[RPBE on r²SCAN geometries] Pd on Nb's site in amorphous NbN, mean over sites (remark: not checked against measurements; a learned potential made the glass; only 1 site gave a value; sites were chosen for an easy hop of the host's atom): relative activation energy for vacancy hopping vs Nb (barrier difference less binding) = 0.22 eV